Calculated properties

Crystal & Space group & Theory & Result \\
\hline
AgGe2SiP4 & Fmm2 & DFT (r2SCAN) & mean Bader charge (Ag) 0.17 e; mean Bader charge (Ge) 0.69 e; mean Bader charge (Si) 2.08 e; mean Bader charge (P) -0.91 e \\
rhombohedral Sn2Ag2Mg2La & R-3m & DFT (r2SCAN) & unscreened plasma energy of free electrons 4.01 eV; least unscreened plasma energy over polarisations 3.95 eV; lowest plasmon 11.98 eV; sunlight absorbed by an opaque piece 49 %; daylight through a 10 nm film 22 %; width of hyperbolic range 0.00 eV \\
trigonal Rh2LaO6 & P-31m & DFT (r2SCAN) & volume 13 Å³/atom \\
monoclinic PtSc5 & C2/m & DFT (r2SCAN) & volume 22 Å³/atom \\
rhombohedral ordered Mg0.5Zn0.5O & R-3m & DFT (r2SCAN) & shear modulus 92.3 GPa; Young's modulus 236 GPa; Poisson ratio 0.28; density 5.31 g/cm³; hydrostatic bulk modulus 179 GPa; universal anisotropy index 0.66 \\
monoclinic AuCu4Pd & P21/m & DFT (r2SCAN) & resistivity times mean free path along worst axis 11.4 ×10⁻¹⁶ Ω m² \\
La4CoO8 & C2/c & r2SCAN+U & mean Bader charge (La) 2.11 e; mean Bader charge (Co) 1.58 e; mean Bader charge (O) -1.25 e \\
Y2AsO & R-3m & DFT (r2SCAN) & electrons per atom (filled shells, Y 4d) 1.9; band centre from the Fermi level (filled shells, Y 4d) -3.50 eV; electrons per atom (filled shells, As 4s) 1.4; band centre from the Fermi level (filled shells, As 4s) -11.32 eV; electrons per atom (filled shells, As 4p) 3.9; band centre from the Fermi level (filled shells, As 4p) -3.21 eV \\
rhombohedral Cu2NiLa & R3m & DFT (r2SCAN) & plasma frequency 3.68 eV; rms Fermi velocity 4.29 ×10⁵ m/s; resistivity times mean free path 16.9 ×10⁻¹⁶ Ω m²; lowest plasma frequency 2.51 eV; highest plasma frequency 4.14 eV; resistivity times mean free path along best axis 14.1 ×10⁻¹⁶ Ω m² \\
La6CoRhIr2 & R3 & DFT (r2SCAN) & colour CIELAB (L*) 75; colour CIELAB (a*) -1; colour CIELAB (b*) -1; colour CIELAB (C*) 1 \\
tetragonal CuPd2Fe & I4/mmm & DFT (r2SCAN) & formation energy -0.2 eV/atom \\
tetragonal FeNbTa & I4mm & DFT (r2SCAN) & permittivity at 633 nm (ε1) -2.7; permittivity at 633 nm (ε2) 30 \\
tetragonal CoZr2H5 & P4/ncc & DFT (r2SCAN) & bulk modulus 144 GPa \\
orthorhombic TiScSi2 & Amm2 & DFT (r2SCAN) & colour CIELAB (L*) 74; colour CIELAB (a*) -2; colour CIELAB (b*) 2; colour CIELAB (C*) 3 \\
tetragonal InMg3Sc4 & I4/mmm & DFT (r2SCAN) & reflectance (450 nm) 53 %; reflectance (550 nm) 55 %; reflectance (633 nm) 55 %; reflectance (650 nm) 56 % \\
rhombohedral Au2PtNi & R3m & DFT (r2SCAN) & nearest neighbours (Ni–Pt) 2.55 Å; nearest neighbours (Ni–Au) 2.67 Å; nearest neighbours (Au–Au) 2.81 Å \\